First-principles data

silanol-terminated SiO2 (α-cristobalite, (101) face) with 4.9 single ≡Si–OH sites per nm², C atom (in a molecule with no bond to the surface; bonded to 3 H and N; one of 8 alike) of intact adsorbed Sn(NMe2)4, adsorbed at an areal density of 0.61/nm² by r2SCAN ΔSCF on r2SCAN+rVV10 geometries (remark: its lab check passed, but had no case like this) → carbon 1s ionisation energy referred to the adsorbate-free surface's vacuum level after calibration against a single measured line 291.69 eV